Simulation summary

1. Sr-doped wurtzite ZnO with Sr on 33.3% of cation sites, stress-free, one quasi-random Zn32Sr16O48 cell, single domain: r2SCAN+rVV10 (remark: not checked against measurements; linear only in small strains) piezoelectric stress coefficient e33 1.06 C/m², piezoelectric stress coefficient e31 -1.37 C/m², piezoelectric stress coefficient e15 -0.70 C/m², effective piezoelectric stress coefficient e31,f of a clamped film -2.05 C/m²
2. B-doped wurtzite AlN with B on 8.33% of cation sites, (0001) film at -1% biaxial strain, one quasi-random Al44B4N48 cell, single domain: GGA-PBEsol (remark: not checked against measurements) piezoelectric stress coefficient e33 1.29 C/m², piezoelectric stress coefficient e31 -0.66 C/m², piezoelectric stress coefficient e15 -0.37 C/m², effective piezoelectric stress coefficient e31,f of a clamped film -1.03 C/m²
3. polar orthorhombic (Pca21) ZrO2 with Gd on 6.25% of the cation sites, Ga on 6.25% of the cation sites and compensating vacancies on 3.12% of the O sites, stress-free, one quasi-random Zr28Gd2Ga2O62 cell, single domain, axis 1 the long one and 3 along the polarization as counted from fluorite: HSE06 hybrid DFT (remark: not checked against measurements; functionals disagree widely) piezoelectric stress coefficient e33 0.33 C/m²
4. polar orthorhombic (Pca21) Hf0.5Zr0.5O2 with Zn on 3.12% of the cation sites and compensating vacancies on 1.56% of the O sites, (111) film at -2% biaxial strain, one quasi-random Zr16Hf15ZnO63 cell, single domain, axis 1 the long one and 3 along the polarization as counted from fluorite: r2SCAN meta-GGA (remark: not checked against measurements) piezoelectric stress coefficient e33 -1.65 C/m², piezoelectric stress coefficient e31 -1.40 C/m², piezoelectric stress coefficient e32 -1.74 C/m², piezoelectric stress coefficient e15 -0.20 C/m², piezoelectric stress coefficient e24 0.68 C/m²